Task: estimate the r2SCAN meta-GGA result for AlRhHf (space group #62).
Answer: magnetic moment 0.00 Bohr magnetons per atom

Task: estimate the r2SCAN0 result for BeK₂F₄ (space group #62).
Answer: calculated energy gap 10.81 eV

Q: What does r2SCAN+U give for Mn₃Na₂F₁₂ (space group #148) (remark: the magnetic order is undecided)?
A: The magnetic moment is 0.65 Bohr magnetons per atom.

Task: estimate the r2SCAN+rVV10 result for CaSiS₃ (space group #19).
Answer: volume 21.7 Å³/atom

Task: estimate the r2SCAN meta-GGA result for CaEu4Br4F6 (space group P-3m1).
Answer: volume 23.4 Å³/atom

Q: What does r2SCAN meta-GGA give for RuScP (space group #189)?
A: The modulus of rigidity (G) is 109 GPa and the modulus of elasticity in tension is 275 GPa.

Task: estimate the r2SCAN meta-GGA result for TiHfB₄ (space group #191).
Answer: density 8.11 g cm⁻³, E_hull (compound itself excluded from the hull) 12 meV atom⁻¹, crystal binding energy relative to isolated atoms 7.05 eV per atom and DOS at the Fermi level 0.11 per eV per atom

Q: What does r2SCAN+rVV10 give for TaHfScO₆ (space group #102)?
A: The volume is 12.0 Å³/atom.